Computed values

compound  symmetry  system  method  result
Pt3In0.25Zr0.75  Pm-3m  random alloy  r2SCAN  mean nearest neighbour distances (Pt–In) 2.86 Å; mean nearest neighbour distances (Pt–Zr) 2.84 Å
Cu2CdGeTe3Se  I-42m  random alloy  r²SCAN+rVV10  mean nearest neighbour distances (Cu–Te) 2.55 Å; mean nearest neighbour distances (Cu–Se) 2.41 Å; mean nearest neighbour distances (Cd–Te) 2.82 Å; mean nearest neighbour distances (Cd–Se) 2.68 Å; mean nearest neighbour distances (Ge–Te) 2.62 Å; mean nearest neighbour distances (Ge–Se) 2.44 Å
Ta$_2$V$_{0.083}$Mg$_{0.917}$O$_6$  P4$_2$/mnm  configurationally random alloy  r²SCAN+U  mean nearest neighbour distances (V–O) 2.11 Å; mean nearest neighbour distances (Mg–O) 2.10 Å
BeS$_{0.492}$Se$_{0.508}$  F-43m  configurationally random alloy  r2SCAN  mean nearest neighbour distances (Be–S) 2.13 Å; mean nearest neighbour distances (Be–Se) 2.22 Å
Cu$_2$Zn$_{0.5}$Fe$_{0.5}$GeS$_4$  I-42m  configurationally random alloy  r2SCAN  mean nearest neighbour distances (Zn–S) 2.35 Å; mean nearest neighbour distances (Fe–S) 2.32 Å
ZnGe$_{0.5}$Si$_{0.5}$P$_2$  I-42d  configurationally random alloy  r2SCAN  mean nearest neighbour distances (Ge–P) 2.33 Å; mean nearest neighbour distances (Si–P) 2.26 Å
Zn$_{0.375}$Cd$_{0.625}$Te  P6$_3$mc  configurationally random alloy  r²SCAN+rVV10  mean nearest neighbour distances (Zn–Te) 2.66 Å; mean nearest neighbour distances (Cd–Te) 2.81 Å
GaP$_{0.891}$As$_{0.109}$  F-43m  configurationally random alloy  r2SCAN  mean nearest neighbour distances (Ga–P) 2.36 Å; mean nearest neighbour distances (Ga–As) 2.43 Å
Sr$_{0.114}$Ba$_{0.886}$O$_2$  I4/mmm  configurationally random alloy  r2SCAN  mean nearest neighbour distances (Sr–O) 2.68 Å; mean nearest neighbour distances (Ba–O) 2.77 Å
Cd$_{0.875}$Cr$_{0.125}$Se  P6$_3$mc  configurationally random alloy  r²SCAN+rVV10  mean nearest neighbour distances (Cd–Se) 2.64 Å; mean nearest neighbour distances (Cr–Se) 2.52 Å
Cu$_2$ZnGeTe$_{3.75}$S$_{0.25}$  I-4  configurationally random alloy  r²SCAN+rVV10  mean nearest neighbour distances (Cu–Te) 2.55 Å; mean nearest neighbour distances (Cu–S) 2.29 Å; mean nearest neighbour distances (Zn–Te) 2.62 Å; mean nearest neighbour distances (Zn–S) 2.36 Å; mean nearest neighbour distances (Ge–Te) 2.63 Å; mean nearest neighbour distances (Ge–S) 2.34 Å
Zr$_{0.926}$Te$_{0.074}$Se$_2$  P-3m1  configurationally random alloy  r²SCAN+rVV10  mean nearest neighbour distances (Zr–Se) 2.69 Å; mean nearest neighbour distances (Te–Se) 2.76 Å
GeS$_{0.625}$Se$_{0.375}$  Pnma  configurationally random alloy  r²SCAN+rVV10  mean nearest neighbour distances (Ge–S) 2.43 Å; mean nearest neighbour distances (Ge–Se) 2.55 Å
CdGe0.25Si0.75P2  I-42d  random alloy  r2SCAN  mean nearest neighbour distances (Ge–P) 2.33 Å; mean nearest neighbour distances (Si–P) 2.26 Å
Hf$_{0.886}$Zr$_{0.114}$S$_2$  P-3m1  configurationally random alloy  r²SCAN+rVV10  mean nearest neighbour distances (Hf–S) 2.54 Å; mean nearest neighbour distances (Zr–S) 2.56 Å
LaLu$_{0.375}$Sc$_{0.625}$O$_3$  Pnma  configurationally random alloy  r2SCAN  mean nearest neighbour distances (Lu–O) 2.19 Å; mean nearest neighbour distances (Sc–O) 2.12 Å
LaV$_{0.75}$Rh$_{0.25}$O$_3$  P2$_1$/c  configurationally random alloy  r²SCAN+U  mean nearest neighbour distances (V–O) 2.01 Å; mean nearest neighbour distances (Rh–O) 2.05 Å
Cd$_{0.625}$V$_{0.375}$S  P6$_3$mc  configurationally random alloy  r²SCAN+rVV10  mean nearest neighbour distances (Cd–S) 2.54 Å; mean nearest neighbour distances (V–S) 2.40 Å
Cu1.25Au0.75O  Pn-3m  random alloy  r2SCAN  mean nearest neighbour distances (Cu–O) 1.85 Å; mean nearest neighbour distances (Au–O) 2.05 Å
Ni$_{0.5}$Zn$_{0.5}$Pt  P4/mmm  configurationally random alloy  r2SCAN  mean nearest neighbour distances (Ni–Ni) 2.75 Å; mean nearest neighbour distances (Ni–Zn) 2.77 Å; mean nearest neighbour distances (Ni–Pt) 2.64 Å; mean nearest neighbour distances (Zn–Zn) 2.83 Å; mean nearest neighbour distances (Zn–Pt) 2.65 Å
ZnSn0.75Ge0.25P2  I-42d  random alloy  r2SCAN  mean nearest neighbour distances (Sn–P) 2.51 Å; mean nearest neighbour distances (Ge–P) 2.36 Å
Cu2HgSnTe1.5S2.5  I-42m, No. 121  randomly mixed alloy  r²SCAN+rVV10  mean nearest neighbour distances (Cu–Te) 2.58 Å; mean nearest neighbour distances (Cu–S) 2.30 Å; mean nearest neighbour distances (Hg–Te) 2.78 Å; mean nearest neighbour distances (Hg–S) 2.60 Å; mean nearest neighbour distances (Sn–Te) 2.75 Å; mean nearest neighbour distances (Sn–S) 2.47 Å
Nb$_3$TeS$_3$  P6$_3$/m  configurationally random alloy  r²SCAN+rVV10  mean nearest neighbour distances (Nb–Te) 2.81 Å; mean nearest neighbour distances (Nb–S) 2.56 Å
Ca$_3$Ge$_{0.095}$Sn$_{0.905}$O  Pm-3m  configurationally random alloy  r2SCAN  mean nearest neighbour distances (Ca–Ge) 3.37 Å; mean nearest neighbour distances (Ca–Sn) 3.40 Å
Sn0.929S0.071O2  P42/mnm  random alloy  r2SCAN  mean nearest neighbour distances (Sn–O) 2.07 Å; mean nearest neighbour distances (S–O) 2.07 Å
Sr$_3$V$_{1.5}$Ti$_{0.5}$O$_7$  I4/mmm  configurationally random alloy  r²SCAN+U  mean nearest neighbour distances (V–O) 1.94 Å; mean nearest neighbour distances (Ti–O) 1.96 Å
MoSe1.485Te0.515  R3m  random alloy  r²SCAN+rVV10  mean nearest neighbour distances (Mo–Se) 2.53 Å; mean nearest neighbour distances (Mo–Te) 2.71 Å
In0.489Al0.511As  F-43m  random alloy  r²SCAN+rVV10  mean nearest neighbour distances (In–As) 2.62 Å; mean nearest neighbour distances (Al–As) 2.47 Å
Hf$_{0.733}$Ti$_{0.267}$N  Fm-3m  configurationally random alloy  r2SCAN  mean nearest neighbour distances (Hf–N) 2.24 Å; mean nearest neighbour distances (Ti–N) 2.22 Å
Sc$_{0.75}$Zr$_{0.25}$Al$_3$  Pm-3m  configurationally random alloy  r2SCAN  mean nearest neighbour distances (Sc–Al) 2.89 Å; mean nearest neighbour distances (Zr–Al) 2.90 Å
LaSc$_{0.25}$Rh$_{0.75}$O$_3$  Pnma  configurationally random alloy  r2SCAN  mean nearest neighbour distances (Sc–O) 2.08 Å; mean nearest neighbour distances (Rh–O) 2.06 Å
YMgZn$_{0.238}$Al$_{0.762}$  P-62m  configurationally random alloy  r2SCAN  mean nearest neighbour distances (Y–Zn) 3.12 Å; mean nearest neighbour distances (Y–Al) 3.15 Å; mean nearest neighbour distances (Mg–Zn) 2.83 Å; mean nearest neighbour distances (Mg–Al) 2.87 Å